Compound, Space group, System, Method, Result
Fe3O2(O2)3, "R-3m, rhombohedral", -, "Meep, on r²SCAN", wire-grid extinction ratio at 365 nm 8.5 dB; wire-grid transmittance at 365 nm 63 %
SrPb3, "R-3m, rhombohedral", -, HSE06 with spin-orbit coupling, band gap by HSE06 with spin-orbit coupling 0.00 eV; inversion energy by HSE06 (negative if inverted) -0.77 eV; topological band gap by HSE06 0.00 eV
HfV2O7, "Pa-3, cubic", -, r²SCAN+U, magnetic moment 0.00 μB/atom
VMn7Co4Zn2Ga2, "P-42m, tetragonal", -, DFT-r2SCAN, bulk modulus 113 GPa
Ba2Ta5O9, "P4/mmm, tetragonal", -, DFT-r2SCAN, volume 13.3 Å³/atom
CdSiAs2, P-42c, -, r²SCAN+rVV10, volume 23.7 Å³/atom
Tl4Si2Te5Se, "P-1, triclinic", -, phonons at Γ and the response to a field (r²SCAN+rVV10), "static permittivity, as AMSET was given it 23.1; polar phonon's effective energy 11 meV"
BiInO3, "R3c, rhombohedral", (02-21) facet, r²SCAN+rVV10, surface energy 1.16 J/m2